{"formula": "BaMg2(BO3)2", "sg": "#2", "xc": "r2SCAN", "remark": "without LO-TO splitting", "highest zone-center phonon [cm-1]": 1317}
{"formula": "BaZn2As2", "sg": "#164", "xc": "r2SCAN", "remark": "without LO-TO splitting", "highest zone-center phonon [cm-1]": 187}
{"formula": "Na2S2O6·2H2O", "sg": "Pnma", "xc": "r2SCAN", "remark": "without LO-TO splitting", "highest zone-center phonon [cm-1]": 3691}
{"formula": "Ca(H2SO4)2(HSO4)2", "sg": "#2", "xc": "r²SCAN+rVV10", "remark": "without LO-TO splitting", "highest zone-center phonon [cm-1]": 3227}
{"formula": "cobalt(II) metaphosphate", "sg": "#15", "xc": "r²SCAN+U", "remark": "without LO-TO splitting", "highest zone-center phonon [cm-1]": 1330}
{"formula": "Zn2VO3(PO4)", "sg": "Cm", "xc": "r2SCAN", "remark": "without LO-TO splitting", "highest zone-center phonon [cm-1]": 1061}
{"formula": "Pu2(CN2)3", "sg": "#12", "xc": "r2SCAN", "remark": "without LO-TO splitting", "highest zone-center phonon [cm-1]": 2049}
{"formula": "Na2HgO2", "sg": "#139", "xc": "r2SCAN", "remark": "without LO-TO splitting", "highest zone-center phonon [cm-1]": 632}
{"formula": "GaTa4Se8", "sg": "F-43m", "xc": "r2SCAN", "remark": "has imaginary modes; without LO-TO splitting", "highest zone-center phonon [cm-1]": 278}
{"formula": "BaCo2(PO4)2", "sg": "P21/c", "xc": "r²SCAN+U", "remark": "without LO-TO splitting", "highest zone-center phonon [cm-1]": 1111}
{"formula": "BiSc2WO8", "sg": "#65", "xc": "r2SCAN", "remark": "has imaginary modes; without LO-TO splitting", "highest zone-center phonon [cm-1]": 826}
{"formula": "Sr2CuZnO2Se2", "sg": "P3m1", "xc": "r2SCAN", "remark": "without LO-TO splitting", "highest zone-center phonon [cm-1]": 573}